{"formula": "Fr2K4Zn2O5", "sg": "C2/m", "xc": "DFT-r2SCAN", "nearest-neighbour Zn–O distance [Å]": 1.87, "nearest-neighbour K–O distance [Å]": 2.62, "nearest-neighbour Fr–O distance [Å]": 3.09}